{"compound": "Sr3Ag4Ga4", "space_group": "Immm", "method": "r2SCAN", "magnetic moment [μB/atom]": 0.00}
{"compound": "Nb6GaC4", "space_group": "P6_3/mmc", "method": "r2SCAN", "magnetic moment [μB/atom]": 0.00}
{"compound": "Ni4TiGeO8", "space_group": "Cm", "method": "r2SCAN+U", "magnetic moment [μB/atom]": 0.29}
{"compound": "LaAgTiO4", "space_group": "P4/nmm", "method": "HSE06", "magnetic moment [μB/atom]": 0.00}
{"compound": "Ag2CdZn3Ga2S8", "space_group": "P1", "method": "r2SCAN+rVV10", "magnetic moment [μB/atom]": 0.00}
{"compound": "ordered Sc0.5In0.5N", "space_group": "Pna2_1", "method": "HSE06", "magnetic moment [μB/atom]": 0.00}
{"compound": "monoclinic MnSb2S4", "space_group": "C2/m", "method": "r2SCAN+rVV10", "magnetic moment [μB/atom]": 0.00}
{"compound": "Ti2FeSi2", "space_group": "C2/m", "method": "r2SCAN+rVV10", "magnetic moment [μB/atom]": 0.00}